DFT results

scalar-relativistic r²SCAN run on an isolated pair of neutral Ge and Pb atoms, lowest electronic state found finished: highest occupied molecular orbital energy at a separation of 0.35 Å = -3.66 eV, highest occupied molecular orbital energy at a separation of 0.4 Å = -5.24 eV, highest occupied molecular orbital energy at a separation of 0.45 Å = -2.35 eV, highest occupied molecular orbital energy at a separation of 0.5 Å = -2.86 eV, highest occupied molecular orbital energy at a separation of 0.6 Å = -2.68 eV, highest occupied molecular orbital energy at a separation of 0.7 Å = -2.72 eV
scalar-relativistic r²SCAN run on isolated Kr⁰–Mo⁰ atom pair, putative electronic ground state finished: highest occupied molecular orbital energy at a separation of 1.3 Å = -4.12 eV, highest occupied molecular orbital energy at a separation of 1.4 Å = -4.48 eV, highest occupied molecular orbital energy at a separation of 1.5 Å = -4.23 eV, highest occupied molecular orbital energy at a separation of 1.6 Å = -3.98 eV, highest occupied molecular orbital energy at a separation of 1.8 Å = -3.55 eV, highest occupied molecular orbital energy at a separation of 2 Å = -3.29 eV
scalar-relativistic r²SCAN run on isolated Mo⁰–Cd⁰ atom pair, putative electronic ground state finished: highest occupied molecular orbital energy at a separation of 2.4 Å = -4.08 eV, highest occupied molecular orbital energy at a separation of 2.6 Å = -4.18 eV, highest occupied molecular orbital energy at a separation of 2.8 Å = -4.28 eV
scalar-relativistic r²SCAN run on isolated B⁰–Pb⁰ atom pair, putative electronic ground state finished: highest occupied molecular orbital energy at a separation of 1.8 Å = -4.90 eV, highest occupied molecular orbital energy at a separation of 2 Å = -5.12 eV
scalar-relativistic r²SCAN run on isolated Cr⁰–Pd⁰ atom pair, putative electronic ground state finished: highest occupied molecular orbital energy at a separation of 1.2 Å = -3.54 eV, highest occupied molecular orbital energy at a separation of 1.3 Å = -3.64 eV, highest occupied molecular orbital energy at a separation of 1.4 Å = -3.89 eV, highest occupied molecular orbital energy at a separation of 1.5 Å = -3.12 eV, highest occupied molecular orbital energy at a separation of 1.6 Å = -3.40 eV, highest occupied molecular orbital energy at a separation of 1.8 Å = -4.03 eV
scalar-relativistic r²SCAN run on isolated Ag⁰–Hg⁰ atom pair, putative electronic ground state finished: highest occupied molecular orbital energy at a separation of 2.6 Å = -4.44 eV
scalar-relativistic r²SCAN run on an isolated pair of neutral Sb and Ir atoms, lowest electronic state found finished: highest occupied molecular orbital energy at a separation of 1.5 Å = -4.93 eV, highest occupied molecular orbital energy at a separation of 1.6 Å = -5.38 eV, highest occupied molecular orbital energy at a separation of 1.8 Å = -4.98 eV, highest occupied molecular orbital energy at a separation of 2 Å = -4.70 eV, highest occupied molecular orbital energy at a separation of 2.2 Å = -4.59 eV
scalar-relativistic r²SCAN run on an isolated pair of neutral N and Mn atoms, lowest electronic state found finished: highest occupied molecular orbital energy at a separation of 0.4 Å = -3.93 eV, highest occupied molecular orbital energy at a separation of 0.45 Å = -3.88 eV, highest occupied molecular orbital energy at a separation of 0.5 Å = -3.38 eV, highest occupied molecular orbital energy at a separation of 0.6 Å = -3.12 eV, highest occupied molecular orbital energy at a separation of 0.7 Å = -3.13 eV, highest occupied molecular orbital energy at a separation of 0.8 Å = -3.27 eV